Ba₁₀CaLa (I4/mmm, no. 139), biaxially strained by +2% in the (100) plane / MACE-MPA-0 (machine-learned potential) / total energy per atom referenced to zero strain: 3.413 meV/atom / average in-plane stress (σxx + σyy)/2 (tensile > 0): 0.464 GPa
LiNaRaSe₄Sn (I-4, no. 82), ε_[001] = +2.4%, uniaxial / DFT (PBEsol) / total energy per atom referenced to zero strain: 1.477 meV/atom / uniaxial stress (tension positive): 0.677 GPa
GaIn₃S₂Se₂ (R3m, no. 160), +2% biaxial strain in (0001), no Poisson relaxation / rev-vdW-DF2 / total energy per atom referenced to zero strain: 5.865 meV/atom / average in-plane stress (σxx + σyy)/2 (tensile > 0): 1.751 GPa
3R-CuInO₂, ε_[0001] = +0.5%, uniaxial / DFT (PBEsol) / total energy per atom referenced to zero strain: 0.216 meV/atom / uniaxial stress (tension positive): 1.248 GPa